Crystal, Space group, System, Method, Remark, top zone-centre optical mode [cm⁻¹]
Pb3ZnS2Se2, R3m, -, r2SCAN, without LO-TO splitting, 242
LaPtI, P-3m1, -, rev-vdW-DF2, without LO-TO splitting, 166
GaNbO4, I-4, on the lattice of GaVO4, PBEsol, without LO-TO splitting, 960
BaAg2InSn, No. 119, -, PBEsol, without LO-TO splitting, 141